First-principles data

- process Hf(O)H2(g) + e⁻ → Hf(O)H⁺(g, rearranged) + H(g) + 2e⁻: r²SCAN-D4//ωB97X-D3(BJ) (remark: not checked against measurements) thermodynamic energy threshold E_thr at 0 K 10.31 eV
- zinc-blende SiGe [F-43m], B on Si's site next to a vacancy of Si, an ordered alloy, charge -1, Cs symmetry, local vibrational mode: the 2nd highest of 3: HSE06 at r²SCAN's lattice (remark: another spin is lower in r2SCAN) harmonic wavenumber for a supercell of 64 lattice sites with single-k-point sampling 565 cm⁻¹
- Se-doped InP (F-43m, 6.25% of P sites substituted, 1.2×10²¹ cm⁻³), periodic impurity array (q = 0), undoped r2SCAN+rVV10 latt. params., w/o SOC: r2SCAN (remark: not checked against measurements) dopant-induced VB edge shift (host-core reference) -0.110 eV, unfolded weight at the valence band edge Ev 98 %, Se character at the top of the valence band 3.1 %, host-core-aligned shift of the conduction band minimum (CBM) with doping -0.142 eV, fraction of spectral weight preserved at the conduction band edge 99 %, Se share of the CB edge 2.5 %
- monoclinic (P21/c) Hf0.5Zr0.5O2 with Y on 12.5% of the cation sites and compensating vacancies on 3.12% of the O sites, clamped to the polar phase's (001) plane at 0% biaxial strain, in its own lowest orientation, one quasi-random Hf14Zr14Y4O62 cell: HSE06 on r²SCAN+rVV10 geometries (remark: not checked against measurements) computed VBM–CBM gap (counting any defect levels) 5.19 eV